Compound, Symmetry, Case, Theory, Remark, Result
AlN, P63mc, "P on N's site at the inversion domain boundary of the type IDB* on (10-10), charge 0", DFT-r2SCAN, -, "net atomic charge of P from Bader analysis, site nearest the fault plane -2.39 e; dNN(P), site closest to fault plane 2.163 Å; phosphorus Bader net charge away from the fault (bulk-like site) -2.37 e; dNN(P) far from the fault 2.177 Å; relaxation volume at a bulk-like site far from the fault plane 15.3 Å3"
polar-face SiO2/4H-SiC structure with one Si atom near the interface replaced by C, -, "interface 1: SiO2 on the (0001) Si-polar face of 4H-SiC, site 3.2 Å into the 4H-SiC, 4 C neighbours", DFT-r2SCAN, one site in one model; shallow levels aren't counted, equilibrium defect charge for any Fermi-level position in the band gap of 4H-SiC 0.00 e
gas-phase ion-pair formation e⁻ + EtCHO → CH3CH2CO⁺ + H⁻ + e⁻, -, parent molecule: propanal, B2GP-PLYP-D3(BJ)//ωB97X-D3(BJ), not checked against measurements, thermodynamic threshold energy at 0 K 9.90 eV
Ge, -, "defect pair of a substitutional Si atom and a substitutional N atom (SiGe–NGe), spin-polarized, total moment 0 μB at charge state +1 and 1 μB at charge state 0", DD-r²SCAN, "a lower electronic state was found; other motions may carry the capture; the carrier moves to other atoms on the way, and a lower barrier may exist; one charge would lose its carrier to a band; such barriers missed their lab check, and real ones can be far lower", electron capture barrier from Marcus theory (initial charge state +1) 0.23 eV
diamond cubic Si, Fd-3m, "interstitial Cd, charge +1, spin 1/2, about Td symmetry, nucleus: Si with 4 Si at 2.35 to 2.36 Å, 4.72 Å from the atom with the most spin, mean of 4 alike", r²SCAN on HSE06 geometries, this charge is never the stable one; probably depends on the cell's size, Voronoi atomic spin population ρ 0.003 electrons
perovskite CaTiO3 with 2 Sn for Ti in 8 formula units, -, "one quasi-random cell, stress-free, space group P21", DFT-PBEsol, not checked against measurements, "softest optical mode frequency at Γ (40 atoms per cell, LO-TO splitting not included) 29 cm-1; frequency of the hardest optical Γ mode in the 40-atom cell with no LO-TO correction 774 cm-1"
Si (Fd-3m) with Sb on 3.12% of the Si sites (1.5×10²¹ cm⁻³), -, "periodic array of neutral dopants, at the undoped r2SCAN lattice, no spin-orbit coupling", HSE06 on r²SCAN geometries, not checked against measurements, Ω_cell × rms electron–dopant matrix element Mkk′ for k and k′ 1.15 Å⁻¹ apart at 0.13 eV from the band edge 37 eV Å³
tetragonal (P42/nmc) HfO2 with Si on 6.25% of the cation sites, -, "clamped to the polar phase's (111) plane at 0% biaxial strain, in its own lowest orientation, one quasi-random Hf30Si2O64 cell", DFT-r2SCAN, "not checked against measurements; the tetragonal cell is distorted, and is tetragonal only on average", smallest of the three pseudocubic lattice parameters 5.062 Å; intermediate edge length of the pseudocubic cell 5.083 Å; longest pseudocubic lattice parameter 5.233 Å
melt-quenched amorphous InGaZnO4 (quench rate 270 K/ps), -, "O atom (bonded to 2 In and 1 Zn; 3.16 Å from the defect) at an O vacancy holding one H (charge -1; as H on metal; the missing O was bonded to 2 In and 2 Ga; nearest metals Ga at 1.8 Å, Ga at 2.3 Å, In at 2.5 Å, Zn at 3.4 Å and In at 3.5 Å)", HSE06 on r²SCAN geometries, "such values missed their lab check; a learned potential made the glass; the structure isn't a minimum in HSE06; it may ionize in a larger cell; metals trap two of the electrons, and in HSE06 such forms are almost never as stable as charge +1; includes a lasting rearrangement of the glass", C_Q(¹⁷O) 5.32 MHz
gas-phase dipolar dissociation e⁻ + Ru(CO)3(OH2) → Ru(CO)3⁻ + H2O⁺ + e⁻, -, -, r²SCAN-D4//ωB97X-D3(BJ), not checked against measurements, thermodynamic threshold energy at 0 K 11.38 eV
gas-phase ion-pair formation e⁻ + MoCpH(CO) → MoCp(CO)⁺ + H⁻ + e⁻, -, -, PBE0-D3(BJ)//ωB97X-D3(BJ), not checked against measurements, thermodynamic threshold energy at 0 K 8.42 eV
aqueous cleavage of the Si-O bond of Si(CH3)3-OSi(OH)3 (a cluster model of a silylated oxide or low-k film) by HO2⁻ (keeping its O-O bond), -, "associative pathway, 3 additional explicit waters, etchant concentration 1 mol/L", ωB97M-V/SMD//B3LYP-D4, this method missed its lab check, "free energy of the pre-reaction complex with respect to the isolated reactants at 25 °C -14.6 kJ/mol; Gibbs free energy of the intermediate (adduct) relative to the separated reactants at 25 °C 47.6 kJ/mol; ΔG of TS2 vs. separated reactants (Si–O cleavage, 25 °C) 59.0 kJ/mol; Gibbs free energy of the product complex relative to the separated reactants at 25 °C 5.4 kJ/mol"
GaMe3 adsorbed on α-cristobalite SiO2(101) with 2.4 OSiMe3 and 2.4 OH per nm², -, "molecular adsorption, coverage 0.61 nm⁻²", ωB97M-V//r²SCAN+rVV10, "not checked against measurements; distant slab atoms move, so it may depend on the cell's size; one of several forms of this termination", adsorption energy E_ads (negative = exothermic) -0.75 eV
Ruddlesden-Popper Sr3Ti2O7 with 2 La for Sr and 2 Al for Ti in 2 formula units, -, "lowest arrangement found, stress-free, space group Cmcm, the ideal Ruddlesden-Popper cell's axes a ≤ b, single domain at 0 K and fixed strain", r²SCAN+rVV10 with PBEsol's Born charges and ε∞, this method missed its lab check, secant permittivity along b between ±1 MV/cm 30.9; change in polarization along b on applying 1 MV/cm 2.65 μC/cm2; energy storage density at 1 MV/cm along b 1.32 J/cm³
2-atom gold cluster supported on bare β-Mo2N(001), -, "best structure from the search, no reaction with the substrate", RPBE, the same calculation in r2SCAN+rVV10 missed its lab check, "cluster binding energy per atom vs. separated adatoms on the surface (positive = bound) -0.60 eV; detachment energy of one atom to an isolated adatom -1.20 eV; formation energy per atom with respect to bulk metal 0.15 eV; per-atom atomization energy of the supported cluster, to free atoms and the bare surface 2.31 eV"
W_Ir in the first atomic plane of stepped Ir(211), -, -, RPBE on rescaled rev-vdW-DF2 geometries, the same calculation in rev-vdW-DF2 missed its lab check on pure metals, substitution energy of W for Ir relative to bulk W and bulk Ir -0.21 eV; segregation energy ΔE_seg referenced to a like site 4.6 Å beneath the surface (negative values favour this site) 0.84 eV
wurtzite Al0.67Sc0.33N(0001) capacitor with short-circuited Pt(111) electrodes, -, "8 cation planes thick, ordered alloy with zigzag chains of the rarer cation, fcc Pt strained to fit the film, abrupt single-domain model, with Mg in place of all the outermost cations at its top interface, polarized away from the top interface", spin-polarized r²SCAN+rVV10 on geometries relaxed without spin, the same calculation in HSE06 missed its lab check, electron barrier Φe at the interface with negative bound polarization charge 2.17 eV; φBn at the interface where P points from the film into the electrode 2.11 eV; Φp (P pointing away from the interface) 1.10 eV; Schottky barrier for holes ΦBp (P toward the contact) 1.16 eV
antimony-doped SnO2 (space group P42/mnm) with 4.17% of the tin substituted (1.1×10²¹ dopant atoms/cm³), -, "neutral dopants in a periodic supercell, undoped r2SCAN lattice parameters, without SOC", TASK on r²SCAN geometries, not checked against measurements, "dopant-induced VB edge shift (host-core reference) -0.045 eV; fraction of spectral weight preserved at the valence band edge 99 %; Sb character at the top of the valence band 0.0 %; shift of the conduction band minimum on doping, referenced to the host atomic cores -0.216 eV; band-unfolding weight of the CBM state 97 %; proportion of the CBM wavefunction residing on Sb 6.2 %"
"H-covered Pd(111) at a coverage of 7.6 H atoms/nm², starting from the clean surface", -, in-plane supercell area: 0.79 nm2, r²SCAN+rVV10, its electronic state is in doubt; r2SCAN+rVV10's magnetism here may be an artefact, Bader charge averaged over added hydrogen atoms that occupy fcc hollow sites and bind 3 Pd each -0.10 e; mean bonded H–Pd interatomic distance for added hydrogen occupying an fcc hollow and attached to 3 Pd 1.793 Å
surface reaction CCC_ads → C2_ads + C_ads at the Si-terminated (10-12) surface of NbSi2, -, -, harmonic transition-state theory on RPBE//rev-vdW-DF2, "the surface itself rearranges; the saddle has no imaginary mode on a rigid slab; the barrier may be too low, as DFT didn't follow the whole path", "200 °C forward rate constant, log10(k/s⁻¹) -8.4; 300 °C forward rate constant, log10(k/s⁻¹) -4.7; 400 °C forward rate constant, log10(k/s⁻¹) -2.0"
second transition state in the aqueous cleavage of the Ge-Ge bond of GeH(OH)2-GeH3 (a cluster model of germanium) by HF, -, "3 further explicit waters, etchant at 1 mol/L, associative path; at this point: Ge-Ge breaks", ωB97M-V/SMD//B3LYP-D4, -, Wiberg bond index (WBI) for the Ge-Ge bond to the departing group 0.08; net atomic charge of the germanium centre from intrinsic atomic orbitals 1.54 e; leaving-germanium IAO charge -0.37 e
an O vacancy near the interface of Al2O3 on GaN(0001), -, "3.1 Å into the amorphous Al2O3 from interface 1, the Ga face, (0001), of GaN against Al2O3, at a site bonded to 3 Al", DFT-HSE06, one site in one model; a metastable level; not converged with the cell's size; a lower structure may be missing; this method missed its lab check; includes rebonding, "optical (vertical) defect level for charge +1 → +2, referenced to the valence band edge of GaN 0.58 eV; reorganisation energy released in charge state +2 after vertical charge transition from +1 2.29 eV; configuration coordinate displacement ΔQ for the +2/+1 transition 13.5 amu^½ Å"
the reaction O2* → 2 O* on Si-terminated Mo5Si3(110), -, -, optB88-vdW//rev-vdW-DF2, the same calculation in rev-vdW-DF2 missed its lab check; it probably has a faster way to split, activation energy from the adsorbed reactant 0.03 eV; ETS relative to the gas-phase reactant -2.84 eV
gas-phase reaction Cu(nacnac)(OH2) → Cu(nacnac) + H2O, -, "nacnac: N,N'-dimethyl-2,4-pentanediiminato", a collision-limit estimate on ωB97M-V//PBE0-D3(BJ), not checked against measurements, upper bound on log10(k∞/s⁻¹) at 200 °C 12.6